First-principles data

formula & symmetry & case & functional & remark & static ε$_r$ \\
\hline
hexagonal MgPbSSe & No. 187 & +0.8% equibiaxial strain in (0001) & PBEsol & doubtful & 36.1 \\
monoclinic BrCsO$_3$U & No. 11 & - & PBEsol & - & 10.5 \\
cubic Cl$_6$GeSr & No. 225 & - & PBEsol+D3(BJ)-ATM & - & 8.4 \\
monoclinic GaLiSTe & No. 9 & - & PBEsol & - & 9.6 \\